Simulation summary

With HSE06//r2SCAN+rVV10, we obtain for reconstructed bare β-Ga$_{2}$O$_{3}$(010) after substitution of F for O (0.7 O sites per nm², 2 F per site) (1.37 nm² cell) (remark: a rebuilt layer, which a real surface needn't reach) a highest occupied state of the slab's upper half relative to the vacuum level of -7.81 eV and an E$_{CBM}$ − E$_{vac}$ for the slab's top half of -4.64 eV.
Calculations on gaseous IrHF (name: fluorohydridoiridium) with binary-encounter-Bethe (BEB) theory on Hartree-Fock orbitals with an ωB97M-V threshold (remark: not checked against measurements; Hartree-Fock's electronic state may differ from DFT's; a ground state's spin is unsure) yield a total electron ionization cross section at 10 eV of 0.0653 Å², a total electron ionization cross section at 12 eV of 0.403 Å², a total electron ionization cross section at 15 eV of 1.25 Å², a total electron ionization cross section at 20 eV of 2.86 Å², a total electron ionization cross section at 30 eV of 5.12 Å² and a total electron ionization cross section at 50 eV of 6.96 Å².
With DFT (r2SCAN), we obtain for Si substituting for Ni at the coincidence interface of NiAl(110) with Ru(0001) (most stable site, one solute atom per 0.93 nm², matched at 8:15 surface cells, rotated by 30°, Ru strained by -0.2% and -2.2%) (remark: an idealized interface, with no sites tried inside the Ru) a nearest Ni neighbour distance from the Si solute of 2.25 Å, a nearest Ru neighbour distance from the Si solute of 2.30 Å, a nearest Al neighbour distance from the Si solute of 2.59 Å, a Q$_{Bader}$(Si solute) of -0.33 e and a Voronoi volume of the Si solute of 12.6 Å³.
With ωB97M-V/SMD//B3LYP-D4, we obtain for the aqueous cleavage of the B-O bond of [B(OH)3-OSiH3]⁻ (a cluster model of borosilicate glass) by HF with H3O⁺ (3 further explicit waters, etchant at 1 mol/L, its parts already together, dissociative path) (remark: this method missed its lab check) a Gibbs energy of activation at 25 °C taken as the largest increase from the reactants or any preceding minimum of 30.1 kJ/mol and a log10 of the pseudo-first-order Eyring rate constant per bond in s⁻¹ at 25 °C and 1 mol/L preassociated etchant of 7.5.
With rev-vdW-DF2, we obtain for the reaction CHNH2* → NH2* + CH* on Si-terminated tetragonal WSi2(112) (remark: not checked against measurements; the surface itself rearranges) a reaction energy with each species adsorbed separately of -1.41 eV.
With DFT (r2SCAN), we obtain for oxygen in an interstitial position in cubic boron arsenide [F$\bar{4}$3m, cubic] (neutral) a d(O–B) to the closest B atom of 1.38 Å, a d(O–As) to the closest As atom of 1.72 Å, an O–As distance to the 2nd nearest As atom of 2.40 Å and an interatomic distance r(O–B) to the 2nd through 3rd closest B atoms of 2.67 Å.
Calculations on the gas-phase reaction MoCl5 + Si(OH)(NH2)3 → Mo(OSi(NH2)3)Cl4 + HCl (second reactant: a molecular model of a silanol on nitride; surface modeled: silicon nitride) with r2SCAN-D4//ωB97X-D3(BJ) (remark: not checked against measurements) yield a ΔH$_{rxn}$ at 298 K of -55.3 kJ/mol.
Calculations on nitrogen in an interstitial position in diamond cubic silicon (charge -1, C2 symmetry, local vibrational mode: the highest of 2, an asymmetric Si-N-Si stretch) with DFT (r2SCAN) yield a fraction of the mode's kinetic energy localized on the defect's N atom of 0.80, a greater of the fractional contributions to the mode kinetic energy from the 2 Si neighbours 1.64 Å away from the N of the defect of 0.10, a lesser of the fractional contributions to the mode kinetic energy from the 2 Si neighbours 1.64 Å away from the N of the defect of 0.10 and an angular deviation from ⟨111⟩ of the motion of the nitrogen atom in the defect of 1 deg.
With r2SCAN+rVV10, we obtain for wurtzite-type Al$_{0.67}$Sc$_{0.33}$N doped with magnesium on 2.08% of the cation sites and oxygen on 2.08% of the anion sites (stress-free, one quasi-random Al31Sc16MgN47O cell) a calculated density of 3.382 g/cm3, an effective frequency of polar phonons polarized perpendicular to c of 612 1/cm and an effective frequency of polar phonons polarized along c of 486 1/cm.
Calculations on one Al atom on a free-standing trigonal-prismatic (1H) MoS$_{2}$ monolayer lacking one S atom in the upper face and the S atom directly beneath it with RPBE on r2SCAN+rVV10 geometries (remark: not checked against measurements; assumes that the spin changes freely) yield a permeation barrier across the sheet, referenced to the landing site of 2.49 eV.
Calculations on the gas-phase reaction WOF4 → WF4 + O with CCSD(T)//PBE0-D3(BJ) (remark: not checked against measurements) yield an enthalpy of reaction at 298 K of 689.7 kJ/mol.
With r2SCAN+rVV10, we obtain for a freestanding (201)-oriented antipolar Pbca HfO$_{2}$ thin film with a thickness of 5 cation layers (indexed on a 10.0 × 5.2 × 5.0 Å cell, bare) (remark: the same calculation in HSE06 missed its lab check; it may have no barrier to the lower form; only metastable; the k-mesh can miss a band edge) an E$_{vac}$ − E$_{VBM}$(bulk) on the side with the higher vacuum level of 7.15 eV and an ionisation energy from the bulk band edge (face with the lower vacuum level) of 6.81 eV.